Simulation summary

| compound | symmetry | system | functional | remark | surface energy [J/m²] | observed |
|---|---|---|---|---|---|---|
| Zr2CSn MAX phase | P63/mmc | (11-20) surface, 8.4 Å film | GGA-PBEsol | - | 2.11 | - |
| AlSc2Y2PN4(010) | Imm2, No. 44 | 6.8 Å thick film | GGA-PBEsol | - | 1.17 | - |
| orthorhombic MgGeN2(100) | Pna21, No. 33 | 11.0 Å thick film | GGA-PBE | doubtful: it includes the strain energy of another functional's geometry | 1.63 | - |
| O3-FeNaO2(11-20) | - | 6.1 Å thick film | GGA-PBE | not the ground state; doubtful | 0.29 | - |
| SnTiS4(110) | Imma, No. 74 | 10.2 Å thick film | r²SCAN | doubtful: it includes the strain energy of another functional's geometry | 0.34 | - |
| InBAsBi(11-20) | R3m, No. 160 | 4.1 Å thick film | GGA-PBE | - | 0.30 | - |
| cubic SnMg2(111) | - | 7.8 Å thick film | GGA-PBE | doubtful: it includes the strain energy of another functional's geometry | 0.44 | - |
| GeO2 | I41/amd | (001) surface, 4.6 Å film | PET-OMAD-S (machine-learned potential) | - | 1.83 | - |
| SnGeSb2Te5(010) | Cm, No. 8 | 9.3 Å thick film | DFT-LDA | doubtful: it includes the strain energy of another functional's geometry | 0.34 | - |
| Cu(111) | - | 12.6 Å thick film | DFT-LDA | - | 1.75 | Cu (Fm-3m): mean surface energy 1.73 J/m² (at high temperature, zero creep) |
| Fe(110) | Fm-3m, No. 225 | 7.2 Å thick film | GGA-PBEsol | doubtful | 3.58 | Fe (Im-3m): mean surface energy 2.1 J/m² (generally measured just below the melting point) |
| hexagonal close-packed Pb(10-10) | - | 12.0 Å thick film | GGA-PBEsol | - | 0.38 | Pb (Fm-3m): mean surface energy 0.56 J/m² (generally measured just below the melting point) |
| ordered Zr0.5Ti0.5Si(100) | Pmn21, No. 31 | 3.7 Å thick film | DFT-LDA | doubtful: it includes the strain energy of another functional's geometry | 2.23 | - |
| CuPt-ordered In0.5Ga0.5P(11-20) | R3m, No. 160 | 6.1 Å thick film | DFT-LDA | doubtful: it includes the strain energy of another functional's geometry | 0.87 | - |
| LaAlO3 | I4/mcm | (100) surface, 10.8 Å film | SevenNet-l3i5 (machine-learned potential) | - | 1.20 | - |
| FeB4(010) | Pnnm, No. 58 | 7.9 Å thick film | GGA-PBEsol | doubtful | 3.97 | - |
| ordered Ga0.8Al0.2P(11-20) | R3m, No. 160 | 3.8 Å thick film | revPBE | doubtful: it includes the strain energy of another functional's geometry | 0.55 | - |
| PdHfSi(010) | Pnma, No. 62 | 3.9 Å thick film | GGA-PBEsol | doubtful: it includes the strain energy of another functional's geometry | 2.21 | - |
| Mn2FeSn | Ama2 | (100) surface, 6.3 Å film | RPBE | doubtful: it includes the strain energy of another functional's geometry | 1.13 | - |
| PdNiSi2 | P21 | (100) surface, 9.0 Å film | GGA-PBEsol | - | 1.11 | - |
| ordered Ta0.5Nb0.5P(100) | Imm2, No. 44 | 6.6 Å thick film | GGA-PBEsol | - | 2.95 | - |
| TaAsP | C2/m | (010) surface, 10.0 Å film | GGA-PBEsol | - | 2.00 | - |
| NiCoSi4(11-20) | R-3m, No. 166 | 3.8 Å thick film | PET-OMat-S (machine-learned potential) | - | 1.45 | - |
| ordered Hf0.5Ti0.5O2(010) | P21212, No. 18 | 7.6 Å thick film | rVV10 | doubtful: it includes the strain energy of another functional's geometry | 1.62 | - |
| HfAl2PbO6(11-20) | P-3m1, No. 164 | 7.0 Å thick film | CHGNet 0.3.0 (machine-learned potential) | - | 0.35 | - |
| Ga3NAs2 | Imm2 | (100) surface, 3.8 Å film | r²SCAN | doubtful: it includes the strain energy of another functional's geometry | 0.49 | - |
| AlGa2PAs2(010) | Imm2, No. 44 | 6.0 Å thick film | PET-OMat-S (machine-learned potential) | - | 0.61 | - |
| rhombohedral Bi(0001) | - | 7.8 Å thick film | GGA-PBEsol | - | 0.28 | Bi (phase not stated): mean surface energy 0.55 J/m² (523 K) |
| AlB2-type TiB2(11-20) | - | 6.0 Å thick film | SevenNet-0 (machine-learned potential) | - | 3.39 | - |
| GaTaC2 | R3m | (11-20) surface, 8.6 Å film | rev-vdW-DF2 | doubtful: it includes the strain energy of another functional's geometry | 2.15 | - |
| SnPdCu2(010) | P21/m, No. 11 | 4.4 Å thick film | r²SCAN | - | 1.02 | - |
| OsO2 | P42/mnm | (001) surface, 11.2 Å film | GGA-PBEsol | - | 2.29 | - |